Calculated properties

According to r2SCAN+rVV10, Si$_{26}$La$_{14}$O$_{34.2}$N$_{25.8}$ glass (remark: a learned potential made the glass) has a density of 4.34 g/cm³.
According to r2SCAN+rVV10, C:H glass (24 at.% H, 2.646 g/cm3) (remark: a learned potential made the glass; the glass is under strong stress; this method failed its lab check; its conductivities tend to be low) has a thermal conductivity at 600 K from Allen-Feldman theory of 2.86 W m-1 K-1.
According to r2SCAN+rVV10, arsenic-tellurium-selenium glass (39 at.% As, 9 at.% Te and 52 at.% Se) (remark: a learned potential made the glass; this method failed its lab check; its conductivities tend to be low) has a thermal conductivity at 100 K from Allen-Feldman theory of 0.135 W m-1 K-1, a thermal conductivity at 150 K from Allen-Feldman theory of 0.143 W m-1 K-1, a thermal conductivity at 200 K from Allen-Feldman theory of 0.146 W m-1 K-1, a thermal conductivity at 250 K from Allen-Feldman theory of 0.148 W m-1 K-1, a thermal conductivity at 400 K from Allen-Feldman theory of 0.150 W m-1 K-1 and a thermal conductivity at 500 K from Allen-Feldman theory of 0.151 W m-1 K-1.
At the r2SCAN+rVV10 level, Si$_{0.813}$N$_{0.187}$:H glass (9 at.% H, 2.413 g/cm3) (remark: a learned potential made the glass) shows a harmonic c$_{V}$ at 500 K of 0.909 J/g·K and a harmonic c$_{V}$ at 600 K of 0.947 J/g·K.
At the DFT-r2SCAN level, Hf$_{7}$Cu$_{3}$ glass (remark: a learned potential made the glass; this method failed its lab check) shows a thermal conductivity κ at 100 K of 1.74 W m-1 K-1, a thermal conductivity κ at 150 K of 2.43 W m-1 K-1, a thermal conductivity κ at 200 K of 3.12 W m-1 K-1, a thermal conductivity κ at 250 K of 3.79 W m-1 K-1, a thermal conductivity κ at 400 K of 5.84 W m-1 K-1 and a thermal conductivity κ at 500 K of 7.24 W m-1 K-1.
According to r2SCAN+rVV10, SiC$_{0.136}$ glass (2.257 g/cm3) (remark: a learned potential made the glass) has an E-modulus of 121.311 GPa, an average bond distance of 2.284 Å, an energy of formation ΔE$_{f}$ of 0.289 eV per atom and a pressure P of -4.234 GPa.
According to r2SCAN+rVV10, amorphous La52Nb34Ga14 oxide (remark: a learned potential made the glass) has a density of 5.717 g/cm³, an E-modulus of 83.770 GPa, an average cation coordination of 6.382, an average bond distance of 2.286 Å and an energy of formation ΔE$_{f}$ of -3.260 eV per atom.
According to DFT-HSE06, Va$_\text{N}$ in AlN glass (⟨…⟩ over sites) (remark: this method failed its lab check in oxides; a learned potential made the glass) has a transition level ε(2+/3+) measured from the VBM of 1.23 eV, a transition level ε(2+/3+) measured down from the CBM of 2.29 eV, a transition level ε(+/2+) measured from the VBM of 1.02 eV, a transition level ε(+/2+) measured down from the CBM of 2.49 eV, a transition level ε(0/+) measured from the VBM of 2.90 eV and a transition level ε(0/+) measured down from the CBM of 0.62 eV.
According to r2SCAN+rVV10, IZO glass (Zn:In = 69:31) (remark: a learned potential made the glass) has a glass-limit thermal conductivity at 300 K from Cahill's formula of 0.92 W m-1 K-1, a Cahill-Pohl lower limit to the thermal conductivity at high T of 1.0 W m-1 K-1, a v$_{L}$ of 5.09 km/s and a shear wave velocity of 2.43 km/s.
According to DFT-HSE06, interstitial Ru in amorphous InGaZnO4 (remark: this method failed its lab check; a learned potential made the glass; often metastable) has a standard deviation of the (+2/+1) charge transition level above the VBM across sites of 0.12 eV, a standard deviation of the (+1/0) charge transition level above the VBM across sites of 0.44 eV and a standard deviation of the (+2/0) charge transition level above the VBM across sites of 0.18 eV.
At the r2SCAN+rVV10 level, amorphous Zn62Al38 oxide (remark: a learned potential made the glass) shows a harmonic c$_{V}$ at 500 K of 0.688 J/g·K and a harmonic c$_{V}$ at 600 K of 0.713 J/g·K.
According to r2SCAN with HSE06's shift, silver-germanium-antimony-selenium glass (18 at.% Ag, 17 at.% Ge, 17 at.% Sb and 48 at.% Se) (remark: a learned potential made the glass; this method failed a lab check: Tauc gap, between like materials) has a computed band gap energy by the Tauc method of 1.009 eV.